Calculated properties

1. O diffusion along the coincidence interface of Mo(110) with Si-terminated 3C-SiC(111), 6:5 lattice match, 19.5° rotation, strains of 2.3% and 0.2% in SiC: PBEsol (remark: the same calculation in r2SCAN missed its lab check; an idealized interface; the path in the bulk is nearly flat, and its top is unsure) activation energy in the easiest direction minus the bulk value 1.44 eV, effective boundary activation energy with segregation, Q_gb + E_seg, minus the bulk activation energy (lowest-Q direction) -0.61 eV